Calculated properties

PBE gives Rh2O3(II)-type diindium trioxide (shear strain of +4.5% between the [010] and [100] directions) a mean distance to the nearest neighbour of 2.165 Å, a shortest distance from In to its first shell of neighbours of 2.154 Å and a longest distance from In to its first shell of neighbours of 2.365 Å.
PBEsol gives monoclinic Co3Pd2Si10 [C2/m, no. 12] (constrained to the Co3Ni2Si10 lattice) a mean distance to the nearest neighbour of 2.236 Å and a mean distance from the Pd site to its 8 nearest neighbours of 2.387 Å.
r2SCAN predicts that monoclinic Sn3GeSi3 [Cm, no. 8] (shear strain of +0.75% between the [001] and [010] directions) has a mean distance to the nearest neighbour of 2.478 Å, a shortest distance from Sn to its first shell of neighbours of 2.576 Å and a longest distance from Sn to its first shell of neighbours of 2.828 Å.
PBEsol predicts that an ultrathin sheet of plumbous oxide (constrained to the SnO lattice) has a mean distance to the nearest neighbour of 2.273 Å, a height between the outermost atoms of 2.525 Å and a mean distance from the Pb site to its 4 nearest neighbours of 2.273 Å.
PBE predicts that rhombohedral BiRuFe2O6 [R3, no. 146] (shear strain of +5.4% between the [0001] and [1-100] directions) has a mean distance to the nearest neighbour of 1.987 Å, a shortest distance from O to its first shell of neighbours of 1.919 Å and a longest distance from O to its first shell of neighbours of 2.435 Å.
PBEsol predicts that Pb2PdHgO4 [P4/mmm] (on the lattice of Ba2PdHgO4) has a mean distance to the nearest neighbour of 2.169 Å and a mean distance from the Pb site to its 8 nearest neighbours of 2.841 Å.
LDA gives rhombohedral Sr3MgPtO6 [R-3c, no. 167] (+1.6% strain along the [1-100] axis, no transverse cell relaxation) a mean distance to the nearest neighbour of 2.142 Å, a shortest distance from Mg to its first shell of neighbours of 2.142 Å and a longest distance from Mg to its first shell of neighbours of 2.155 Å.
PBEsol predicts that an ultrathin sheet of zirconium(IV) selenide has a mean distance to the nearest neighbour of 2.674 Å, a height between the outermost atoms of 3.157 Å, a lattice constant a of 3.739 Å and a mean distance from the Zr site to its 6 nearest neighbours of 2.674 Å.
PBE predicts that monoclinic GeSi2O6 [C2, no. 5] (+1.5% strain along the [001] axis, no transverse cell relaxation) has a mean distance to the nearest neighbour of 1.645 Å, a shortest distance from Ge to its first shell of neighbours of 1.753 Å and a longest distance from Ge to its first shell of neighbours of 1.756 Å.
PBEsol gives tetragonal Sr2HfMnO6 [P4/mmm, no. 123] (+4.5% strain along the [100] axis, no transverse cell relaxation) (remark: not the ground state) a mean distance to the nearest neighbour of 2.104 Å, a shortest distance from O to its first shell of neighbours of 1.834 Å and a longest distance from O to its first shell of neighbours of 2.084 Å.
rev-vdW-DF2 predicts that rhombohedral Al4P3 [R-3m, no. 166] (constrained to the Sn4P3 lattice) has a mean distance to the nearest neighbour of 2.462 Å and a mean distance from the Al site to its first shell of neighbours of 2.647 Å.
PBE predicts that monoclinic NbWO4 [P21/c, no. 14] (shear strain of +4.5% between the [010] and [001] directions) has a mean distance to the nearest neighbour of 2.032 Å, a shortest distance from Nb to its first shell of neighbours of 2.062 Å and a longest distance from Nb to its first shell of neighbours of 2.127 Å.
PBEsol gives Cu6TaNbTe8 [P-42m] (+1.6% biaxial strain in the (110) plane, other dimensions held) a mean distance to the nearest neighbour of 2.596 Å, a shortest distance from Nb to its first shell of neighbours of 2.641 Å and a longest distance from Nb to its first shell of neighbours of 2.981 Å.
PBEsol predicts that monoclinic Na2Ag3Cl5 [C2/m, no. 12] (biaxially strained by -3% in the (100) plane, cell otherwise fixed) has a mean distance to the nearest neighbour of 2.679 Å, a shortest distance from Na to its first shell of neighbours of 2.697 Å and a longest distance from Na to its first shell of neighbours of 2.759 Å.
PBEsol gives Ca2NiWO6 [Fm-3m] (on the lattice of Sr2NiWO6) a mean distance to the nearest neighbour of 2.100 Å and a mean distance from the Ca site to its 12 nearest neighbours of 2.774 Å.
PBEsol predicts that wurtzite gallium mononitride (+2.4% strain along the [1-100] axis, no transverse cell relaxation) has a mean distance to the nearest neighbour of 1.960 Å, a shortest distance from Ga to its first shell of neighbours of 1.960 Å and a longest distance from Ga to its first shell of neighbours of 1.968 Å.